Computed values

When Sc2 Zr1 in Cmcm, No. 63 is calculated with r²SCAN, from the Fermi surface, the ⟨ω$_{p}$⟩ is 2.81 eV.

When CuBeO2 in P42/mmc (temperature: 300) is calculated with Boltzmann equation in the hybrid HSE06, the average phonon linewidth-to-frequency ratio at 300 K from the Boltzmann transport equation with HSE06 is 0.47 % and the ratio of coherences' conductivity κ$_{C}$ to total lattice thermal conductivity at 300 K (Boltzmann equation, HSE06) is 0.48 %.

We ran DFT-r2SCAN on B1 Ir1 Mg1 in P6$_{2}$22, No. 180 and found that its net spin moment is 0.0 μB per atom.

When Ag2 Ni1 O4 Sn1 in P2/m, No. 10 is calculated with DFT-HSE06, the dS/dΩ of the strongest Raman line with ω > 50 cm⁻¹ (HSE06) is 174.9 10⁻⁹ per cm and steradian, the HSE06 differential Raman cross section per unit volume summed over all non-LO lines above 50 cm⁻¹ is 343.8 10⁻⁹ per cm and steradian, the fraction of the total integrated Raman intensity in the strongest peak (HSE06) is 51 % and the maximum phonon frequency ω$_{max}$ at Γ (HSE06, no NAC) is 661 cm^-1.

When As1 In1 Pt1 in F-43m, No. 216 is calculated with r²SCAN+rVV10, the net spin moment is 0.0 μB per atom.

When Se1 Zn1 in P4/nmm, No. 129 is calculated with HSE06 with spin-orbit coupling, the difference between the direct and fundamental band gaps (HSE06+SOC) is 0.00 eV and the E$_{g}$(HSE06) − E$_{g}$(HSE06+SOC) is 0.15 eV.

When MgGa2O4 in Imma is calculated with DFT-r2SCAN, the bulk modulus K is 189 GPa. When MgGa2O4 (spinel, Fd-3m) is measured, the bulk modulus is 192 GPa (derived from measured elastic constants).

We ran DFT-r2SCAN on LiGe in Cmcm and found that its net spin moment is 0.0 μB per atom.

We ran Boltzmann equation in the hybrid HSE06, with Bi's mass set to 45 on Bi1 Mg1 O5 V1 in P2$_{1}$/c, No. 14 (temperature: 300, mass of: Bi, mass: 45.0) and found that its average lattice thermal conductivity at 300 K from the Boltzmann transport equation (HSE06, mass of one element changed) is 3.26 W m⁻¹ K⁻¹, its lattice thermal conductivity along the most conductive direction at 300 K from the Boltzmann transport equation (HSE06, atomic mass of one element changed) is 3.74 W m⁻¹ K⁻¹, its smallest eigenvalue of κ$_{lat}$ (HSE06, phonon BTE, T = 300 K, one element's mass altered) is 2.71 W m⁻¹ K⁻¹, its phonon thermal conductivity anisotropy (highest/lowest direction) at 300 K from the Boltzmann equation in HSE06, with mass substitution on one element is 1.38, its average κ$_{L}$ without isotope scattering at 300 K (HSE06 BTE, one element's mass modified) is 3.26 W m⁻¹ K⁻¹ and its average phonon linewidth-to-frequency ratio at 300 K from the HSE06 Boltzmann transport equation with the mass of one element altered is 3.23 %.

When Ga1 Ge1 N1 O2 in C2/m, No. 12 (temperature: 300, bands: hse06, carriers: electrons, doping: 19) is calculated with AMSET (r²SCAN's bands fitted to HSE06's, with spin-orbit coupling), the AMSET-predicted Seebeck coefficient α at 300 K for 10¹⁹ cm⁻³ electron doping is -117 μV/K, the maximum n-type power factor at 300 K (AMSET) is 4.5 μW/(cm K²), the (S²σ)_max along the best-performing axis (n-type, T = 300 K, AMSET) is 4.7 μW/(cm K²), the ratio of the maximum n-type power factor along the best axis to the worst-axis power factor at the same carrier concentration (AMSET, 300 K) is 1.2 and the peak dimensionless figure of merit for electron carriers at 300 K with an assumed phonon thermal conductivity κ$_{ph}$ is 0.13.

We ran DFT-PBEsol on Al1 Ge4 Pr2 in Pnma, No. 62 (wavelength: 633, thickness: 10) and found that its smallest principal plasma frequency ħω_p is 2.68 eV, its ratio of the two largest principal plasma energies (smaller/larger) is 0.99, its reflectance (633 nm) is 59 %, its plasmonic FOM (−Re ε/Im ε) at 633 nm is 0.09, its lightness in CIE L*a*b* colour space is 81 and its redness (a*) is 0.00.

We ran DFT-r2SCAN on Al3 Nb1 O20 Ta2 Ti4 in Cm, No. 8 and found that its mass density is 5.59 g/cm³, its energy relative to competing phases is 29 meV atom⁻¹ and its E$_{coh}$ is 6.83 eV per atom.

When C5 Mo1 Nb1 Ti3 in R3m, No. 160 is calculated with DFT-r2SCAN, the calculated band-gap energy is 0.0 eV.

We ran an independent-particle absorption spectrum (r²SCAN+U, shifted to HSE06's gap) on 2H-CuFeO$_{2}$ (gap: HSE06, wavelength: 589, thickness: 30) and found that its calculated absorption onset relative to the band gap is 0.15 eV, its n at 589 nm is 3.60 and its birefringence at a wavelength of 589 nm is 0.364.

When Th4N4S3 in Amm2 is calculated with DFT-HSE06, the calculated band-gap energy is 2.7 eV.

When Cr1 Fe1 O3 in R3c, No. 161 (temperature: 300) is calculated with Boltzmann equation in r²SCAN+U, the mean relative phonon linewidth at 300 K (BTE, r2SCAN+U) is 1.05 % and the relative contribution of phonon coherences to the lattice thermal conductivity at 300 K (BTE, r2SCAN+U) is 1.42 %.